Computed values

| crystal | space group | system | theory | remark | work function [eV] |
|---|---|---|---|---|---|
| cubic Zn2ZrSc(110) surface | Fm-3m | 7.0 Å film | r2SCAN+SOC | - | 4.06 |
| tetragonal Ga3Cs2(101) surface | I4/mmm | 17.3 Å film | BLYP | - | 0.43 |
| PdPt3Hf2 | - | thin (110)-oriented layer, about 7 Å thick | DFT-PBEsol | - | 4.55 |
| tetragonal CoRh8(001) surface | I4/mmm | 5.6 Å film | DFT (r2SCAN) | not the ground state; doubtful | 4.94 |
| rhombohedral Nb3C2(0001) surface | R-3c | 15.0 Å film | DFT-PBEsol | - | 4.78 |
| ZrNiSi | Imm2 | (100) surface, 9.8 Å film | hybrid DFT (HSE06) | - | 4.21 |
| HfRuGa | P-62m | (10-10) surface, 12.1 Å film | DFT (r2SCAN) | - | 4.37 |
| hexagonal Ag6La2Ca(10-10) surface | P6/mmm | 14.3 Å film | DFT (r2SCAN) | - | 3.42 |